Calculated properties

Task: estimate the PBEsol result for BiClI2Mg3 in Pm, #6.
Answer: E_form -0.89 eV atom⁻¹

Q: What does PET-OMAD-S (machine-learned potential) give for HfTiZnIn in P4mm (-1.2% biaxial strain in the (001) plane) (remark: without LO-TO splitting)?
A: The highest-frequency Γ mode without LO–TO splitting is 235 1/cm.

Task: estimate the PET-MAD-S 1.6 (machine-learned potential) result for NbRu6Ti in P4/mmm, #123.
Answer: E_form -0.18 eV atom⁻¹

Q: What does PBEsol give for stannite Cu2HgSiTe4 (+2% (110) biaxial strain) (remark: without LO-TO splitting)?
A: The highest-frequency Γ mode without LO–TO splitting is 337 1/cm.

Task: estimate the HSE06 result for La2P2PdPt in P-6m2, #187 (-1% (0001) biaxial strain).
Answer: density of states within about 0.2 eV of the Fermi energy 0.218 states/eV per atom, energy relative to the unstrained structure 2.548 meV/atom and average in-plane stress (σ_xx + σ_yy)/2 (tensile > 0) -2.250 GPa

Task: estimate the PET-OMat-S (machine-learned potential) result for VMoGe4 in C2/m.
Answer: atomic volume 15.1 Å³ per atom

Q: What does rMS-RPBEl give for Ba2O6TaTi in Fm-3m, #225?
A: The density of states within about 0.2 eV of the Fermi energy is 0.234 states/eV per atom.

Q: What does PET-MAD-S 1.6+D3(BJ) (machine-learned potential) give for KLiTe in P-6m2?
A: The K_0 is 20 GPa.